Computed values

In3Ga2P5 (R3m) (+1.5% uniaxial strain along [11-20]) was studied in PET-OMat-S (machine-learned potential), where its volume equals 24 Å³ per atom.
CaAl2Si2 (P-3m1) (+3% biaxial strain in the (0001) plane, other dimensions held) was studied in r²SCAN, where its density of states within about 0.2 eV of the Fermi level equals 0.108 states/eV per atom, its energy relative to the unstrained cell equals 20.95 meV/atom and its mean in-plane stress, positive in tension equals 4.964 GPa.